Calculations on Ti(CH₃CH(CH₃)O)(NH₃) on the mixed N/Ti termination of TiN(100) with rev-vdW-DF2 yield a Ti-N bond length within the adsorbate of 2.21 Å.